First-principles data

[r2SCAN] Mg4CuGa in I422: length of lattice vector a = 6.612 angstrom, unit cell dimension c = 5.180 angstrom
[HSE03] Nb3Ge2 in P4/mbm, (100) surface, 3.4 Å film (remark: doubtful: it includes the strain energy of another functional's geometry): surface formation energy = 2.48 J/m^2
[rev-vdW-DF2] trigonal ZrSnS2Se2 in P3m1, As_S (next to 3 Zr), 1 in 8: substitution energy E_sub = 2.47 eV
[vdW-DF-cx] tetragonal SrCaSb in I4/mmm, Sn_Sb, 1 in 10: cell spin magnetic moment = 1 Bohr magnetons, highest spin moment of any atom = 0.026 Bohr magnetons
[HSE06] hexagonal WMoSe4 in P-6m2, Nb_W, 1 in 4: calculated energy gap between occupied and unoccupied states = 0.000 eV
[PBEsol] orthorhombic SrMg2Sn2 in Cmme, Ge_Sn (4-fold site), 1 in 12: density of electronic states g(E) within roughly 0.4 eV on either side of the Fermi level = 0.229 states/eV per atom
[HSE06] monoclinic V6Mo2Mn (001) surface in C2/m, 18.9 Å film: calculated band gap = 0.00 eV
[r2SCAN+D4] monoclinic Hg6ZnSe3Te4 in Cm, neutral Se_Te (site 2 of 4), 42-atom cell, from the pure elements: E_form = -0.18 eV
[r2SCAN] tetragonal Ti4Fe3Pd in P4/mmm, neutral V_Pd, 32-atom cell (remark: doubtful): largest atomic shift in the host crystal = 0.115 angstrom
[LDA] monoclinic Al5In3Sb4As4 in Cm: calculated band gap = 0.17 eV
[HSE06] SrS3 in Aea2, (100) surface, 6.7 Å film: average nearest-neighbor distance ⟨dNN⟩ = 2.288 angstrom, geometric slab thickness excluding atomic radii = 5.265 angstrom, separation of the closest pair of atoms = 2.064 angstrom
[PBEsol] tetragonal CoNi6Cu in P4/mmm, neutral Co_Ni (next to 4 Co and 8 Ni), 32-atom cell: density of electronic states g(E) within roughly 0.4 eV on either side of the Fermi level = 1.229 states/eV per atom, spin polarization P close to the Fermi level = -61.40 %, cell spin magnetic moment = 21.98 Bohr magnetons, highest spin moment of any atom = 1.762 Bohr magnetons
[optB88-vdW] tetragonal Hf2Ge (101) surface in I4/mcm, 10.2 Å film: electron work function = 3.84 eV
[rMS-RPBEl] hexagonal Hf4BiAsP2 in P-6m2: density of electronic states g(E) within roughly 0.4 eV on either side of the Fermi level = 0.270 states/eV per atom
[PBEsol] triclinic Au8ZnAl2 in P-1: density of electronic states g(E) within roughly 0.4 eV on either side of the Fermi level = 0.249 states/eV per atom
[rVV10] rhombohedral MgBi2Te4 in R-3m, isolated sheet, 1 layer: EA = 4.34 eV
[r2SCAN+D3(BJ)-ATM] 8H-ZnS in P63mc, Ru substituting for Zn (site 2 of 4), 1 in 24: cell spin magnetic moment = 2 Bohr magnetons, highest spin moment of any atom = 1.296 Bohr magnetons
[SOGGA] orthorhombic CaPtZn3 (110) surface in Cmcm, 15.4 Å film: density of electronic states g(E) within roughly 0.2 eV on either side of the Fermi level = 0.384 states/eV per atom
[HSE06] hexagonal RhSn (10-10) surface in P63/mmc, 10.1 Å film (remark: doubtful): density of electronic states g(E) within roughly 0.2 eV on either side of the Fermi level = 0.253 states/eV per atom
[HSE06] monoclinic Cd3ZnS3Se (010) surface in Cm, 8.1 Å film: calculated Eg (direct) = 2.866 eV
[HSE06] orthorhombic Mo3Rh5 in Amm2, Mn_Mo (site 3 of 3), 1 in 12: substitution energy E_sub = 0.12 eV
[HSE06] tetragonal CrRu5Al4 in P4/mmm: net magnetic moment μ = 0.18 μB/atom
[HSE06] SnGe3Te4 in Pm, B substituting for Ge (site 2 of 3), 1 in 12 (remark: doubtful: it includes the strain energy of another functional's geometry): substitution energy E_sub = 2.58 eV
[PBEsol] tetragonal FeCoPd2 (100) surface in I4/mmm, 5.6 Å film: net magnetic moment μ = 1.46 μB/atom
[PBEsol] orthorhombic TaTi4Pt3 in Cmmm: density of electronic states g(E) within roughly 0.4 eV on either side of the Fermi level = 1.199 states/eV per atom, Ta5Pt3–Ti5Pt3 mixing energy (Cmmm endmembers as reference) = 2.788 meV per atom
[PBEsol+DMFT] monoclinic NbFeS5 in P21/m, isolated sheet, 2 layers: calculated band gap = 0.00 eV
[PBEsol] orthorhombic BaSr2Zn4 (100) surface in Immm, 11.0 Å film: electron work function = 2.96 eV
[rMS-RPBEl] orthorhombic Mg5Rh6Sn (010) surface in Cmmm, 19.7 Å film (remark: doubtful): density of electronic states g(E) within roughly 0.2 eV on either side of the Fermi level = 0.458 states/eV per atom
[MACE-MPA-0 (machine-learned potential)] monoclinic Pd5Au2Sb in C2/m, neutral O_i, 32-atom cell, from the pure elements: E_form = 0.82 eV
[HSE06] tetragonal La2Au3Al4Ge in P-4m2: density of electronic states g(E) within roughly 0.4 eV on either side of the Fermi level = 0.317 states/eV per atom
[PBEsol] trigonal LaZrPd2Sb2 (10-10) surface in P-3m1, 7.9 Å film: electron work function = 4.41 eV
[LDA] tetragonal KAu2AsO4 in I-42m: formation energy = -0.87 eV per atom